Calculated properties

DFT (r2SCAN) gives PbTaNO2 (P4/mmm) (same cell size and shape as BaTaNO2) a mean nearest-neighbour distance of 2.223 Å and a ⟨d⟩ from the Pb site to its 12 NNs of 2.903 Å.